Relaxed structures from a DFT study of the reaction NbCl5* → NbCl4* + Cl* on Si-terminated NbSi2(10-12) precovered with 7.8 Cl per nm²

They can include metastable forms and reference structures, such as a clean host or a free molecule. Learned potentials proposed many of the starting structures, and made any amorphous part.

A slab (Cl12Nb27Si60), relaxed in rev-vdW-DF2 with the first 45 atoms held:
99
Lattice="14.3393 0 0 -4.658 10.7008 0 0 0 25" pbc="T T F"
Si 10.837 1.617 6
Si 6.56 2.243 6.037
Si -0.275 5.184 6
Si 9.787 5.81 6.037
Si 2.952 8.751 6
Si -1.325 9.377 6.037
Si 13.782 0.504 6.487
Si 2.67 4.071 6.487
Si 5.897 7.638 6.487
Nb 8.364 0.541 6.881
Si 4.105 1.081 6.863
Nb 11.592 4.108 6.881
Si 7.332 4.648 6.863
Nb 0.479 7.674 6.881
Si 10.559 8.215 6.863
Nb 0.284 2.986 7.313
Nb 3.511 6.553 7.313
Nb 6.738 10.12 7.313
Nb 1.702 0.082 7.744
Nb 4.929 3.648 7.744
Nb 8.156 7.215 7.744
Si 9.119 3.031 7.763
Si -1.993 6.598 7.763
Si 1.234 10.165 7.763
Si 12.238 1.901 8.138
Si 1.126 5.468 8.138
Si 4.353 9.035 8.138
Si 6.803 2.023 8.588
Si 2.526 2.649 8.626
Si 10.03 5.59 8.588
Si 5.753 6.216 8.626
Si -1.082 9.157 8.588
Si 8.981 9.783 8.626
Si 9.748 0.911 9.076
Si -1.364 4.478 9.076
Si 1.863 8.045 9.076
Nb 4.331 0.947 9.47
Si 0.071 1.487 9.451
Nb 7.558 4.514 9.47
Si 3.298 5.054 9.451
Nb 10.785 8.081 9.47
Si 6.525 8.621 9.451
Nb 10.589 3.393 9.901
Nb -0.523 6.96 9.901
Nb 2.704 10.526 9.901
Si 5.088 3.452 10.31
Si 8.299 7.026 10.321
Nb 4.123 7.624 10.338
Si -2.797 10.584 10.331
Nb 12.005 0.51 10.353
Nb 0.901 4.08 10.389
Si 8.216 2.289 10.675
Si 11.434 5.887 10.662
Si 0.331 9.422 10.706
Si 2.742 2.42 11.209
Si 5.998 6.025 11.219
Si 9.183 9.577 11.2
Si 4.958 10.222 11.246
Si 12.823 3.084 11.28
Si 1.714 6.662 11.319
Si 8.959 4.986 11.629
Si 5.75 1.334 11.747
Si -2.165 8.473 11.725
Nb 0.317 1.369 11.961
Nb 3.574 4.938 11.976
Nb 6.779 8.489 11.984
Si 10.314 1.946 12.117
Si -0.783 5.405 12.068
Si 2.495 9.041 12.118
Nb 6.65 3.787 12.34
Nb 3.401 0.208 12.416
Nb 9.786 7.371 12.424
Nb 11.158 4.53 12.835
Nb 8.008 0.969 12.875
Si 4.497 7.755 12.902
Si 12.379 0.939 12.988
Si 1.372 4.227 13.001
Nb 0.095 8.101 12.963
Si 4.28 2.76 13.083
Si -3.667 9.915 13.106
Si 7.468 6.152 13.223
Si -2.278 6.818 13.542
Si 8.93 3.415 13.65
Si 1.142 10.393 13.714
Si 4.539 9.762 14.113
Cl 4.22 6.061 14.24
Cl 6.999 9.853 14.232
Cl 0.582 2.569 14.268
Si 0.469 5.863 14.312
Si 11.995 2.78 14.406
Cl 3.478 1.544 14.712
Cl 9.767 8.722 14.73
Cl 1.609 7.497 15.073
Cl -1.506 8.223 15.087
Cl 8.355 2.07 15.325
Cl 1.217 10.546 15.835
Cl -0.451 5.199 16.057
Cl 4.507 9.176 16.133
Cl 11.906 2.096 16.367
